bare Ru(0001), C atom (bonded to H and 2 N, and to Ru of the surface; one of 2 alike) of intact adsorbed 1,2,4-triazole, coverage 0.99 per nm² | RPBE ΔSCF on r2SCAN+rVV10 geometries (remark: not checked against measurements) | core-level C 1s binding-energy shift (relative to C bonded to H and 2 N in gaseous triazole, 1.32 and 1.36 Å from its heavy neighbours, after adding the adsorbate-free surface's work function): -1.40 eV
amorphous SiO2 with 4.1 OH per nm², C atom (in a molecule with no bond to the surface; bonded to 3 H and C; one of 4 alike) of intact adsorbed Si(OEt)4, coverage 0.69 per nm² | r2SCAN ΔSCF on r2SCAN+rVV10 geometries (remark: not checked against measurements; one small patch, and a learned potential made the glass; the surface is metastable, as it has a lower form) | core-level C 1s binding-energy shift (relative to C bonded to 3 H and C in gaseous Si(OEt)4): -0.01 eV | initial-state part of the C 1s shift (relative to C bonded to 3 H and C in gaseous Si(OEt)4): 0.43 eV | final-state (screening) part of the C 1s shift (relative to C bonded to 3 H and C in gaseous Si(OEt)4): -0.44 eV
bare (001) surface of monoclinic HfO2, C atom (in C5H7O2; bonded to O and 2 C; one of 2 alike) of reacted acetylacetone (enol) (split into C5H7O2 (on Hf) and H (on O)), coverage 0.95 per nm² | PBEsol ΔSCF on r2SCAN+rVV10 geometries (remark: not checked against measurements; the surface is metastable, as it has a lower form; other products may be lower; less sure, as electrons probably drifted into a level that the hole pulls down) | C 1s core-level shift relative to C bonded to O and 2 C in gas-phase Hacac (heavy-atom neighbors at 1.31, 1.38 and 1.49 Å): 0.18 eV